{"compound": "orthorhombic Ca2ZnO3", "space_group": "No. 71", "system": "neutral oxygen vacancy (site 1 of 2), 30-atom simulation cell", "method": "PBEsol", "theoretical largest spacing between adjacent energy levels near the Fermi level [eV]": 1.516, "theoretical energy gap between occupied and unoccupied states [eV]": 0.809}
{"compound": "tetragonal Nb2PtSi2", "space_group": "No. 127", "system": "cobalt replacing platinum, 1 out of 6", "method": "r2SCAN", "DOS near E_F (about ±0.4 eV) [states/eV per atom]": 0.522}
{"compound": "monoclinic KRuO3", "space_group": "No. 14", "method": "HSE06", "largest on-site spin moment [μ_B]": 0.494}
{"compound": "α-quartz SiO2", "space_group": "P3221", "lab value": "band gap = 9.0 eV (quartz, approximate)", "method": "HSE06@PBE", "theoretical largest spacing between adjacent energy levels near the Fermi level [eV]": 7.794, "theoretical energy gap between occupied and unoccupied states [eV]": 7.794}
{"compound": "(10-10)-oriented hexagonal Nb2PtGa3 surface", "space_group": "No. 194", "system": "13.4 Å slab", "method": "PBEsol", "surface energy γ [J/m^2]": 1.8}
{"compound": "Ni5Si", "space_group": "P-62m", "system": "(10-10) surface, 11.0 Å film", "method": "HSE06", "theoretical electronic band gap [eV]": 0.0}
{"compound": "triclinic Co7Al11Ge", "space_group": "No. 2", "system": "two solute atoms far from each other", "method": "LDA", "DOS near E_F (about ±0.4 eV) [states/eV per atom]": 0.516}
{"compound": "hexagonal WC", "system": "lead replacing tungsten, 1 out of 18", "method": "r2SCAN", "cell length a [Å]": 2.938, "unit cell dimension c [Å]": 2.846, "mean dopant-site bond length (CN = 6) [Å]": 2.390, "volumetric strain based on volume per atom [%]": 2.143}
{"compound": "(0001)-oriented trigonal Mg2ScPd2 surface", "space_group": "No. 164", "system": "11.0 Å slab", "method": "TM", "remark": "doubtful: it includes the strain energy of another functional's geometry", "surface energy γ [J/m^2]": 0.9}
{"compound": "wurtzite InN", "space_group": "P63mc", "system": "(10-10) surface, 6.1 Å film", "method": "PBEsol", "surface energy γ [J/m^2]": 1.3}
{"compound": "cubic AgCr4AlS8", "space_group": "No. 216", "system": "neutral chromium vacancy, 28-atom simulation cell", "method": "r2SCAN", "remark": "not the ground state", "M_tot per cell [μ_B]": 18, "largest on-site spin moment [μ_B]": 2.885}
{"compound": "PtPdTe3Se", "system": "neutral selenium vacancy in a sheet, 24-atom simulation cell", "method": "r2SCAN", "remark": "doubtful", "E_vac − E_F [eV]": 5.5}